Calculated properties

tetragonal ordered LaSb₀.₅P₀.₅ (space group P4/mmm, No. 123) | WC (remark: doubtful: it includes the strain energy of another functional's geometry) | mixing energy relative to LaP and LaSb in the Fm3̄m structure: 91.03 meV per atom